According to DFT-PBE, neutral lithium in an interstitial position in Cu2InAlO4 (R-3m) (32-atom supercell, referenced to the pure elements) has a defect formation energy of 0.1 eV.

At the DFT-PBEsol level, substitutional scandium in lithium metal (P-3m1) (1 of 72 replaced) shows a substitution energy E_sub of 1.1 eV.

According to DFT (r2SCAN), Mn substituting for Mo in MoAlB (C2/c) (1 in 10) has a density of states within about 0.4 eV of the Fermi energy of 0.243 states/eV per atom, a spin polarization ratio near the Fermi energy of 13.19 % and a highest spin moment of any atom of 2.708 μ_B.

According to DFT-PBEsol, a neutral vacant fluorine site in rock salt rubidium fluoride (cell size N_atoms = 32) has a total spin magnetic moment of the cell of 0.996 μ_B and a highest spin moment of any atom of 0.018 μ_B.